First-principles data

Within r2SCAN+U, Co2Mn3O8 in Pmn21 (T = 300 K) is found to have a single-grain lattice thermal conductivity κl (a axis, 100 nm grain) of 12 W/m·K, a lattice thermal conductivity along the b axis within a single 100 nm grain of 12 W/m·K and a c-axis κph within one 100 nm crystallite of 5.1 W/m·K.
TaO2 in Pbca (T = 300 K) was studied in r²SCAN, where its single-grain lattice thermal conductivity κl (a axis, 100 nm grain) equals 6.3 W/m·K, its lattice thermal conductivity along the b axis within a single 100 nm grain equals 6.5 W/m·K and its c-axis κph within one 100 nm crystallite equals 6.7 W/m·K.
Within r²SCAN, Cu2HfTe3 in C2/m (T = 600 K) is found to have a single-grain lattice thermal conductivity κl (a axis, 100 nm grain) of 0.73 W/m·K, a lattice thermal conductivity along the b axis within a single 100 nm grain of 1.3 W/m·K and a c-axis κph within one 100 nm crystallite of 0.60 W/m·K.
Within r²SCAN, CaHf(AsO4)2 in I-4m2 (T = 600 K) is found to have a single-grain lattice thermal conductivity κl (a axis, 100 nm grain) of 2.8 W/m·K, a lattice thermal conductivity along the b axis within a single 100 nm grain of 2.8 W/m·K and a c-axis κph within one 100 nm crystallite of 3.6 W/m·K.